First-principles data

With r2SCAN+U, we obtain for CoF4 (No. 143) a ρ of 2.78 g cm⁻³ and an energy relative to competing phases of 49 meV atom⁻¹. With r2SCAN+U, we obtain for Sr2MnReO6 (R-3) a ρ of 6.66 g cm⁻³, an energy relative to competing phases of -37 meV atom⁻¹ and a density of states at the Fermi level of 0.26 per eV per atom. Calculations on β1-PdZn with DFT-r2SCAN yield a ρ of 10.25 g cm⁻³, an E_coh of 3.38 eV atom⁻¹ and a density of states at the Fermi level of 0.20 per eV per atom. Calculations on NaGe2N3 (No. 36) with DFT-r2SCAN yield a ρ of 4.77 g cm⁻³, an energy relative to competing phases of 31 meV atom⁻¹ and an E_coh of 4.18 eV atom⁻¹. Calculations on zinc-blende SrO (No. 216) with DFT-PBE yield a ρ of 3.89 g cm⁻³, an energy relative to competing phases of 144 meV atom⁻¹ and an E_coh of 4.94 eV atom⁻¹. Measurements on SrO (Fm-3m) find a density of 5.009 g/cm³ (298 K) and a cohesive energy of 239.8 kcal/mol (atomization energy per formula unit). Calculations on Lu2SbO3Br3 (No. 12) with r2SCAN+D4 yield a ρ of 6.99 g cm⁻³ and an energy relative to competing phases of 35 meV atom⁻¹. With DFT-r2SCAN, we obtain for YPdIn2 (No. 63) a ρ of 8.02 g cm⁻³, an energy relative to competing phases of 8 meV atom⁻¹, an E_coh of 4.02 eV atom⁻¹ and a density of states at the Fermi level of 0.39 per eV per atom. Calculations on Ti3Ni4Al (Im-3m) with DFT-PBE yield a ρ of 6.32 g cm⁻³, an E_coh of 5.21 eV atom⁻¹ and a density of states at the Fermi level of 1.24 per eV per atom.